* Cd7Zn8GeSe8S8 (P1, triclinic): G0W0 with spin-orbit coupling calculated band gap E_g 1.63 eV
* Cs13Nb2In6As10 (cesium niobium indium arsenide) (P-1, triclinic): hybrid DFT (HSE06) calculated band gap E_g 0.43 eV
* Sr7PbNb16O32 (strontium lead niobium oxide) (Cm, monoclinic): r²SCANh calculated band gap E_g 1.24 eV
* Bi3SiS6 (P-1, triclinic): hybrid DFT (HSE06) calculated band gap E_g 1.50 eV
* Y2ScN3 (yttrium scandium nitride) (P-3m1, trigonal): r²SCANh calculated band gap E_g 1.01 eV
* BaLaCuSe3 (barium lanthanum copper selenide) (Pnma, orthorhombic): DD-r²SCANH with spin-orbit coupling calculated band gap E_g 2.23 eV
* Ca2Cu12Zn5 intermetallic (R-3m, rhombohedral): DFT (r2SCAN) calculated band gap E_g 0.00 eV
* Ni2ZrAl (Fm-3m): DFT (r2SCAN) calculated band gap E_g 0.00 eV; vs experimental value: band gap = 0 eV (Heusler, a metal, no gap)
* Ba8NiNb7O28 (barium nickel niobium oxide) (Cm, monoclinic): HSEsol calculated band gap E_g 2.34 eV
* Ag8InGa7Te8S8 (P1, triclinic): HSEsol calculated band gap E_g 1.50 eV
* In2TeSe4 (I4/m, tetragonal): G0W0 with spin-orbit coupling calculated band gap E_g 2.26 eV
* La2MgTe4 (I-42d): G0W0 with spin-orbit coupling calculated band gap E_g 1.63 eV
* Bi5Al3Br12 (bismuth aluminum bromide) (R-3c, rhombohedral): hybrid DFT (HSE06) calculated band gap E_g 2.19 eV
* Nb3Be2B2 (niobium beryllium boride) (Immm, orthorhombic): DFT-PBEsol calculated band gap E_g 0.00 eV
* LaPSe4 (P21/m, monoclinic): G0W0 with spin-orbit coupling calculated band gap E_g 2.29 eV
* In7GaP8 (indium gallium phosphide) (F-43m, cubic): hybrid DFT (HSE06) calculated band gap E_g 1.41 eV